DFT results

## Sb2S3 (space group R-3m, No. 166)
r2SCAN+rVV10 results
magnetic moment: 0.00 μB/atom

## GeSiS (space group Cmcm, No. 63)
r2SCAN+rVV10 results
magnetic moment: 0.00 μB/atom

## Hf2TiN4 (space group P2/c)
r2SCAN results
magnetic moment: 0.00 μB/atom

## KCuWS4 (space group I-4, No. 82)
r2SCAN results
magnetic moment: 0.00 μB/atom

## Co2NbTe6 (space group P-3m1, No. 164)
r2SCAN+rVV10 results
remark: the magnetic order is undecided
magnetic moment: 0.00 μB/atom

## MgZnS2 (space group I-42d, No. 122)
r2SCAN+rVV10 results
magnetic moment: 0.00 μB/atom

## YMnInO5 (space group Pnma)
r2SCAN+U results
magnetic moment: 0.00 μB/atom

## Li4Ba4ScB30 (space group P4/m, No. 83)
r2SCAN results
magnetic moment: 0.00 μB/atom

## LiCuMgCrO4 (space group P2/m, No. 10)
r2SCAN+U results
magnetic moment: 0.00 μB/atom

## BiFeO4 (space group I41md, No. 109)
r2SCAN+U results
magnetic moment: 0.00 μB/atom

## V5CrGa3N3 (space group P31m, No. 157)
r2SCAN results
remark: the magnetic order is undecided
magnetic moment: 0.03 μB/atom

## AgMo2AsS3 (space group Pm)
r2SCAN+rVV10 results
magnetic moment: 0.00 μB/atom